First-principles data

When NaHgBrF2 (P2_1/m, #11) is calculated with r²SCAN+rVV10, the mean Bader basin volume (Na) is 8.9 Å³, the mean Bader basin volume (Hg) is 20.4 Å³, the mean Bader basin volume (Br) is 37.4 Å³ and the mean Bader basin volume (F) is 14.8 Å³.

When Li4MnPtO6 (lithium manganese platinum oxide) (C2, #5) is calculated with r²SCAN+U, the mean Bader basin volume (Li) is 2.9 Å³, the mean Bader basin volume (Mn) is 6.6 Å³, the mean Bader basin volume (Pt) is 12.2 Å³ and the mean Bader basin volume (O) is 12.4 Å³.

When Y3RuAg intermetallic (C2/m, #12) is calculated with r²SCAN, the mean Bader basin volume (Y) is 18.8 Å³, the mean Bader basin volume (Ru) is 32.6 Å³ and the mean Bader basin volume (Ag) is 33.8 Å³.

We ran r²SCAN on TiV2Au (P42/mmc) and found that its mean Bader basin volume (Ti) is 11.3 Å³, its mean Bader basin volume (V) is 12.7 Å³ and its mean Bader basin volume (Au) is 24.4 Å³.

When Mn2NiSi (manganese nickel silicide) (I-4m2, #119) is calculated with r²SCAN, the mean Bader basin volume (Mn) is 10.8 Å³, the mean Bader basin volume (Ni) is 12.1 Å³ and the mean Bader basin volume (Si) is 14.4 Å³.

We ran r²SCAN on FeCo6 (R-3) and found that its mean Bader basin volume (Fe) is 10.7 Å³ and its mean Bader basin volume (Co) is 11.2 Å³.

When CuSO4·H2O (P-1) is calculated with r²SCAN+U, the mean Bader basin volume (Cu) is 9.2 Å³, the mean Bader basin volume (H) is 1.6 Å³, the mean Bader basin volume (S) is 3.5 Å³ and the mean Bader basin volume (O) is 14.4 Å³.

We ran r²SCAN on Sr2Zn2GeSi (P-6m2, #187) and found that its mean Bader basin volume (Sr) is 19.9 Å³, its mean Bader basin volume (Zn) is 20.9 Å³, its mean Bader basin volume (Ge) is 31.9 Å³ and its mean Bader basin volume (Si) is 31.4 Å³.